First-principles data

| Crystal | Symmetry | Case | Theory | Remark | Result |
|---|---|---|---|---|---|
| trigonal ruthenium(III) iodide | P-31m | 2D form, 2 layers | HSE06+D3(BJ) | - | largest single-site spin moment (m_max) 0.848 μB |
| monoclinic Ba4AlInSn2As2 | Pm | - | PBEsol | - | v_t (polycrystal) 1.679 km s⁻¹; Debye temperature from elastic constants 168.9 K |
| cubic Y2CuGa | Fm-3m | - | PBEsol | - | bulk modulus K 75 GPa |
| monoclinic Hf3VZn8 | Cm | Ga substitutional on Zn (Ga_Zn) (site 2 of 4), 1 in 24 | PBEsol | - | unit-cell parameter a 8.742 Å; length of lattice vector b 5.046 Å; unit-cell edge length c 8.787 Å; average distance from the dopant site to its 6 nearest neighbors 2.574 Å; relative variation of the volume per atom 0.096 % |
| trigonal W2MoAl3N6 | P3m1 | Ru substitutional on Mo (Ru_Mo), 1 in 4 | r²SCAN+rVV10 | doubtful: the cells may differ in a second way, such as a distortion that only some of them made, so their differences needn't come from the stated change | density of states N(E) averaged over approximately E_F ± 0.4 eV 0.233 states/eV per atom; spin polarization around the Fermi energy -10.47 %; net magnetic moment of the simulation cell (spin only) 3.082 μB; largest single-site spin moment (m_max) 0.414 μB |
| Ba2Au4Sn3Sb | C222 | Li substituting for Au (site 1 of 3), 1 in 12 | GAM | - | density of states N(E) averaged over approximately E_F ± 0.4 eV 0.469 states/eV per atom |
| MgScNO | P4/mmm | neutral O vacancy, 32-atom cell, from the pure elements | rVV10 | doubtful: it includes the strain energy of another functional's geometry | formation enthalpy 6.88 eV |
| orthorhombic NbRhNi | Amm2 | - | r2SCAN | - | unit-cell parameter a 3.894 Å; length of lattice vector b 3.587 Å; unit-cell edge length c 12.05 Å; D_calc 10.04 g/cm³; nearest-neighbor distance averaged over all atoms 2.621 Å; smallest interatomic separation 2.584 Å |
| cubic NbCo4Ni | F-43m | - | r²SCAN+rVV10 | - | density of states N(E) averaged over approximately E_F ± 0.4 eV 1.067 states/eV per atom; spin polarization around the Fermi energy -58.95 %; largest single-site spin moment (m_max) 1.756 μB |
| hexagonal CaPd4Ga6 | P-6m2 | - | PBEsol | - | density of states N(E) averaged over approximately E_F ± 0.4 eV 0.356 states/eV per atom |
| monoclinic SrZnOTe | P21 | In substitutional on Zn (In_Zn), 1 in 8 | HSE06 | - | ΔE_sub 1.45 eV |
| NiCu4 | I4/mmm | (101) surface, 9.9 Å film | r2SCAN | - | work function φ 4.57 eV |
| monoclinic YScTe3(010) slab | P21/m | 4.2 Å film | r2SCAN | - | electron affinity (EA) 4.29 eV |
| WC-type niobium nitride | - | Sn substitutional on Nb (Sn_Nb), 1 in 18 | PET-OMat-S (machine-learned potential) | - | ΔE_sub 4.89 eV |
| rhombohedral Ba3SrPt3 | R-3 | neutral Ba-site vacancy (V_Ba), 28-atom cell, from the pure elements | PBEsol | - | formation enthalpy 2.46 eV |
| Y2Pt5Cu5 | Pmmm | neutral Pt-on-Cu antisite (next to 3 Cu and 5 Pt), 24-atom cell, from the pure elements | r2SCAN | - | formation enthalpy -0.37 eV |
| trigonal CeAl2Ge2(11-20) slab | P-3m1 | 8.5 Å film | r2SCAN | doubtful | work function φ 3.83 eV |
| MnRu2RhGa2 | C2/m | - | HSE06 | not the ground state | net magnetization 0.58 μB/atom |
| monoclinic Zr3Ta2Ti3Si8 | Pm | neutral Ti-site vacancy (V_Ti) (site 2 of 3), 32-atom cell | r2SCAN | - | density of states N(E) averaged over approximately E_F ± 0.4 eV 0.404 states/eV per atom |
| AgAlO2 | P63/mmc | Mo substituting for Ag, 1 in 8 | PBEsol+U | - | net magnetic moment of the simulation cell (spin only) 0.946 μB; largest single-site spin moment (m_max) 0.598 μB |
| La2Cu2Ga | C2/m | neutral La vacancy, 35-atom cell | HSE06 | - | density of states N(E) averaged over approximately E_F ± 0.4 eV 0.589 states/eV per atom |
| monoclinic AlGe13C2 | Cm | close pair | GFN1-xTB (tight binding) | doubtful: it includes the strain energy of another functional's geometry | pair interaction energy (negative = attractive) 0.480 eV |
| RuBiAs | P21/c | (010) surface, 12.9 Å film | SevenNet-0 (machine-learned potential) | - | surface energy γ 0.73 J/m^2 |
| Ta5Co | P2/m | - | PBEsol | doubtful: it relaxed to a cell whose proportions differ from the given one's by over 8% | mean atomic volume 16.4 Å^3/atom |